{"compound": "Na2H (sodium hydride)", "space_group": "P-3m1", "method": "LDA", "remark": "doubtful; without LO-TO splitting", "highest optical phonon frequency at Γ [cm⁻¹]": 526}
{"compound": "GeBiSbTe4", "space_group": "I-4m2", "method": "revPBE", "calculated band gap [eV]": 0.00, "lab value": "GeBiSbTe4 (trigonal, R-3m): band gap = 0.2 eV"}
{"compound": "GaAl2AsSb2", "space_group": "P3m1", "method": "SevenNet-0 (machine-learned potential)", "elastic stiffness constant C44 [GPa]": 17.58}
{"compound": "Ti7NiSi8", "space_group": "Cm", "system": "-1.5% biaxial strain in the (001) plane", "method": "SevenNet-l3i5 (machine-learned potential)", "atomic volume [Å³ per atom]": 14.5}
{"compound": "Ti2WN3 (titanium tungsten nitride)", "space_group": "P-3m1", "method": "PBEsol", "density [g/cm³]": 9.369, "mean nearest-neighbour distance [angstrom]": 2.105, "a [angstrom]": 2.950, "c lattice constant [angstrom]": 7.564, "mean W-site bond distance (CN = 6) [angstrom]": 2.163}
{"compound": "intermetallic NbW2Mo", "space_group": "Cmm2", "system": "(010)-plane biaxial strain: -3%", "method": "PBEsol", "electronic density of states near the Fermi level (within about 0.2 eV) [states/eV per atom]": 0.434, "mean Fermi velocity ⟨vF⟩ [10⁵ m/s]": 7.589, "energy relative to the unstrained structure [meV per atom]": 46.55, "mean in-plane stress σ∥ (positive = tensile) [GPa]": -15.91}
{"compound": "Bi2Te2Se", "system": "nanosheet, biaxial strain ε∥ = +1.6%", "method": "WC", "calculated band gap [eV]": 0.72}
{"compound": "AgAuSn6Bi2", "space_group": "C2", "method": "PBEsol", "density [g/cm³]": 9.169, "mean nearest-neighbour distance [angstrom]": 2.891, "a [angstrom]": 6.607, "unit cell dimension b [angstrom]": 11.95, "c lattice constant [angstrom]": 6.584, "angle between the a and c axes of the conventional cell [°]": 90.20}
{"compound": "Sn2GeSi", "space_group": "R3m", "system": "(0001)-plane biaxial strain: +1.2%", "method": "PBEsol", "atomic volume [Å³ per atom]": 28.7}
{"compound": "WTaS3Te", "system": "nanosheet", "method": "WC", "remark": "doubtful", "vacuum work function [eV]": 5.76}
{"compound": "Ca2SrIrO6 (calcium strontium iridium oxide)", "space_group": "Fm-3m", "method": "MACE-MPA-0 (machine-learned potential)", "softest optical mode frequency at q = 0 (negative if unstable) [cm⁻¹]": -233.8}
{"compound": "MgI2", "space_group": "R-3m", "method": "LDA", "calculated lowest direct band-gap energy E_dir [eV]": 3.464}
{"compound": "HfGeO4", "space_group": "Pc", "system": "in the unit cell of HfZrO4", "method": "LDA", "mean nearest-neighbour distance [angstrom]": 1.903, "mean Ge-site bond distance (CN = 7) [angstrom]": 2.123}
{"compound": "NdOI", "space_group": "P4/nmm", "system": "at 2 GPa", "method": "PBE+D3(BJ)", "magnetic moment [Bohr magnetons per atom]": 1.00}
{"compound": "Zr4C3N", "space_group": "R-3m", "method": "SCAN", "remark": "doubtful: it includes the strain energy of another functional's geometry", "enthalpy of formation [eV per atom]": -1.32}
{"compound": "MoVS2Se2", "space_group": "P3m1", "method": "PBE+D3(BJ)", "atomic volume [Å³ per atom]": 18.1}